trigonal Ta2TiSi2C5 [No. 156] was studied in DFT-LDA, where its density of states within about 0.2 eV of the Fermi level equals 0.330 states/eV per atom.
Within GGA-PBEsol, tetragonal PdNiSn4 intermetallic [No. 123] (on the lattice of PdAuSn4) is found to have a density of states within about 0.2 eV of the Fermi level of 0.509 states/eV per atom, a Drude plasma energy (mean over directions) of 5.856 eV, a Drude plasma energy (in the basal plane) of 6.136 eV, a Drude plasma energy (along c) of 5.251 eV, a resistivity times mean free path, ρλ (mean over directions) of 12.03 10⁻¹⁶ Ω m² and a resistivity times mean free path, ρλ (in the basal plane) of 10.99 10⁻¹⁶ Ω m².
cubic Sc3SnO (scandium tin oxide) [No. 221] (on the lattice of La3SnO) was studied in r²SCAN, where its density of states within about 0.2 eV of the Fermi level equals 1.641 states/eV per atom.
Within HSE, hexagonal Ti4CuGaC2 (titanium copper gallium carbide) [No. 187] is found to have a density of states within about 0.2 eV of the Fermi level of 0.547 states/eV per atom.